First-principles data

TiTaAlC (P6̄m2, no. 187); DFT (r2SCAN); Re(ε) at 633 nm: 3.3; imaginary relative permittivity (2nk) at 633 nm: 15
Sr2RhZn3Ge4 (P-4m2); DFT (r2SCAN); Re(ε) at 633 nm: -3.6; imaginary relative permittivity (2nk) at 633 nm: 9.6
Pt₃Ag₂ (R3̄m, no. 166); DFT (r2SCAN); Re(ε) at 633 nm: -13; imaginary relative permittivity (2nk) at 633 nm: 15
Cu₁₀Al₃ (P6₃/m, no. 176); DFT (r2SCAN); Re(ε) at 633 nm: -16; imaginary relative permittivity (2nk) at 633 nm: 6.5
Ca₃PdAu₂Sn₃ (P6̄2m, no. 189); DFT (r2SCAN); Re(ε) at 633 nm: -7.6; imaginary relative permittivity (2nk) at 633 nm: 21
Nb₆RhPt (Pm3̄, no. 200); DFT (r2SCAN); Re(ε) at 633 nm: -5.1; imaginary relative permittivity (2nk) at 633 nm: 36
Nb₅Ga (Cmmm, no. 65); DFT (r2SCAN); Re(ε) at 633 nm: -5.7; imaginary relative permittivity (2nk) at 633 nm: 28
CoIr3 (Pmm2); DFT (r2SCAN); Re(ε) at 633 nm: -12; imaginary relative permittivity (2nk) at 633 nm: 44
Ca₄LaTe₅ (I4/mmm, no. 139); r2SCAN+rVV10; Re(ε) at 633 nm: 5.3; imaginary relative permittivity (2nk) at 633 nm: 0.70
Zr₃RhGa₃Ge₂ (P6̄2m, no. 189); DFT (r2SCAN); Re(ε) at 633 nm: 5.3; imaginary relative permittivity (2nk) at 633 nm: 23
YMg2Au2Zn2 (R-3m); DFT (r2SCAN); Re(ε) at 633 nm: -9.9; imaginary relative permittivity (2nk) at 633 nm: 7.3
ScZnGa2 (P4/mmm); DFT (r2SCAN); Re(ε) at 633 nm: 2.3; imaginary relative permittivity (2nk) at 633 nm: 40